According to DD-r2SCAN, the v(O)–v(O) complex in m-HfO2 (in its lowest form at each charge) (remark: the supercell may bias an open shell's anisotropy; not checked against measurements) has a lowest eigenvalue of the elastic dipole tensor in charge state -1, with the Fermi level at the VBM (positive for lattice expansion) of -7.6 eV, a middle eigenvalue of the elastic dipole tensor, charge state -1, EF at the valence band maximum (positive for lattice expansion) of -5.1 eV and a P1 in the -1 charge state for EF = Ev (elastic dipole principal values ordered P1 ≥ P2 ≥ P3, positive for dilatation of the crystal) of 3.5 eV.
At the DD-r2SCAN level, the point defect Be(C) in cubic diamond (C) (in its lowest form at each charge) shows a lowest eigenvalue of the elastic dipole tensor in charge state -1, with the Fermi level at the VBM (positive for lattice expansion) of 7.0 eV, a middle eigenvalue of the elastic dipole tensor, charge state -1, EF at the valence band maximum (positive for lattice expansion) of 14.8 eV and a P1 in the -1 charge state for EF = Ev (elastic dipole principal values ordered P1 ≥ P2 ≥ P3, positive for dilatation of the crystal) of 14.8 eV.
At the DD-r2SCAN level, the Al(Ga)–O(i) complex in beta-Ga2O3 (in its lowest form at each charge) (remark: the supercell may bias an open shell's anisotropy; not checked against measurements) shows a lowest eigenvalue of the elastic dipole tensor in charge state +1, with the Fermi level at the VBM (positive for lattice expansion) of 4.7 eV, a middle eigenvalue of the elastic dipole tensor, charge state +1, EF at the valence band maximum (positive for lattice expansion) of 6.9 eV and a P1 in the +1 charge state for EF = Ev (elastic dipole principal values ordered P1 ≥ P2 ≥ P3, positive for dilatation of the crystal) of 11.6 eV.
According to HSE06 hybrid DFT, the point defect C(i) in β-Si3N4 (No. 176) (in its lowest form at each charge) (remark: not checked against measurements) has a lowest eigenvalue of the elastic dipole tensor in charge state -2, with the Fermi level at the VBM (positive for lattice expansion) of -2.1 eV, a middle eigenvalue of the elastic dipole tensor, charge state -2, EF at the valence band maximum (positive for lattice expansion) of 19.5 eV and a P1 in the -2 charge state for EF = Ev (elastic dipole principal values ordered P1 ≥ P2 ≥ P3, positive for dilatation of the crystal) of 21.0 eV.
According to HSE06 hybrid DFT, the point defect Co(i) in 3C-SiC (in the lowest form on its migration path) (remark: not checked against measurements) has a lowest eigenvalue of the elastic dipole tensor in charge state 0 (positive for lattice expansion) of 11.5 eV, an intermediate principal elastic dipole component, charge 0 (sign convention: positive = expansive) of 12.0 eV and a largest eigenvalue of the defect force-dipole tensor at charge 0 (positive when the defect expands the lattice) of 13.7 eV.
At the DD-r2SCAN level, the H(i)–N(i) complex in wurtzite AlN (No. 186) (in its lowest form at each charge) (remark: not checked against measurements) shows a lowest eigenvalue of the elastic dipole tensor in charge state -2, with the Fermi level at the VBM (positive for lattice expansion) of 4.7 eV, a middle eigenvalue of the elastic dipole tensor, charge state -2, EF at the valence band maximum (positive for lattice expansion) of 25.9 eV and a P1 in the -2 charge state for EF = Ev (elastic dipole principal values ordered P1 ≥ P2 ≥ P3, positive for dilatation of the crystal) of 26.0 eV.
At the r2SCAN meta-GGA level, the F(O)–Ga(Hf) complex in ordered Hf0.5Zr0.5O2 (No. 7) (an ordered alloy, in its lowest form at each charge) (remark: not checked against measurements) shows a lowest eigenvalue of the elastic dipole tensor in charge state 0 (positive for lattice expansion) of -5.0 eV, an intermediate principal elastic dipole component, charge 0 (sign convention: positive = expansive) of -2.2 eV and a largest eigenvalue of the defect force-dipole tensor at charge 0 (positive when the defect expands the lattice) of 4.6 eV.
According to DD-r2SCAN, the point defect Cl(Si) in diamond cubic Si (in its lowest form at each charge) (remark: the spin is unsure) has a lowest eigenvalue of the elastic dipole tensor in charge state +1, with the Fermi level at the VBM (positive for lattice expansion) of 2.7 eV, a middle eigenvalue of the elastic dipole tensor, charge state +1, EF at the valence band maximum (positive for lattice expansion) of 7.5 eV and a P1 in the +1 charge state for EF = Ev (elastic dipole principal values ordered P1 ≥ P2 ≥ P3, positive for dilatation of the crystal) of 10.0 eV.
At the r2SCAN meta-GGA level, the point defect Ge(i) in bixbyite In2O3 (in the lowest form on its migration path) (remark: depends on the cell's size; a rival form or path lies close; not checked against measurements) shows a lowest eigenvalue of the elastic dipole tensor in charge state +4, with the Fermi level at the VBM (positive for lattice expansion) of 26.8 eV, a middle eigenvalue of the elastic dipole tensor, charge state +4, EF at the valence band maximum (positive for lattice expansion) of 30.1 eV and a P1 in the +4 charge state for EF = Ev (elastic dipole principal values ordered P1 ≥ P2 ≥ P3, positive for dilatation of the crystal) of 34.7 eV.
According to DD-r2SCAN, the point defect Ni(i) in diamond-cubic Ge (in its lowest form at each charge) has a lowest eigenvalue of the elastic dipole tensor in charge state 0 (positive for lattice expansion) of 2.3 eV, an intermediate principal elastic dipole component, charge 0 (sign convention: positive = expansive) of 2.3 eV and a largest eigenvalue of the defect force-dipole tensor at charge 0 (positive when the defect expands the lattice) of 5.3 eV.
At the RPBE level, W on Au's site next to a vacancy of Au in Au (Fm-3m) (in the lowest form on its migration path) (remark: the same calculation in PBEsol missed its lab check) shows a minimum principal component of the elastic dipole tensor (positive = expansive) of -7.5 eV, an intermediate principal elastic dipole component (sign convention: positive = expansive) of -6.9 eV and an elastic dipole tensor, max. principal value (> 0 for expansion) of -6.9 eV.
At the HSEsol level, N on O's site next to interstitial H in wurtzite ZnO (P63mc) (in its lowest form at each charge) (remark: not checked against measurements) shows a lowest eigenvalue of the elastic dipole tensor in charge state 0 (positive for lattice expansion) of -0.3 eV, an intermediate principal elastic dipole component, charge 0 (sign convention: positive = expansive) of 3.9 eV and a largest eigenvalue of the defect force-dipole tensor at charge 0 (positive when the defect expands the lattice) of 4.5 eV.
According to RPBE, the point defect Ni(Mo) in α-MoSi2 (remark: not checked against measurements) has a minimum principal component of the elastic dipole tensor (positive = expansive) of -3.6 eV, an intermediate principal elastic dipole component (sign convention: positive = expansive) of -1.7 eV and an elastic dipole tensor, max. principal value (> 0 for expansion) of -1.7 eV.
According to HSE06 hybrid DFT, the Cl(O)–v(O) complex in alpha-Al2O3 (in its lowest form at each charge) (remark: the pair may not be bound; the supercell may bias an open shell's anisotropy; not checked against measurements) has a lowest eigenvalue of the elastic dipole tensor in charge state +2, with the Fermi level at the VBM (positive for lattice expansion) of 10.6 eV, a middle eigenvalue of the elastic dipole tensor, charge state +2, EF at the valence band maximum (positive for lattice expansion) of 19.9 eV and a P1 in the +2 charge state for EF = Ev (elastic dipole principal values ordered P1 ≥ P2 ≥ P3, positive for dilatation of the crystal) of 33.4 eV.
According to RPBE, Ni on Ti's site in alpha-Ti (P63/mmc) (remark: the same calculation in PBEsol missed its lab check) has a minimum principal component of the elastic dipole tensor (positive = expansive) of -5.9 eV, an intermediate principal elastic dipole component (sign convention: positive = expansive) of -5.1 eV and an elastic dipole tensor, max. principal value (> 0 for expansion) of -5.1 eV.
According to r2SCAN meta-GGA, Mo on Ru's site next to a vacancy of Ru in hcp Ru (P63/mmc) (in the lowest form on its migration path) (remark: a rival form or path lies close; the same calculation in PBEsol missed its lab check) has a minimum principal component of the elastic dipole tensor (positive = expansive) of -6.5 eV, an intermediate principal elastic dipole component (sign convention: positive = expansive) of -4.7 eV and an elastic dipole tensor, max. principal value (> 0 for expansion) of -3.4 eV.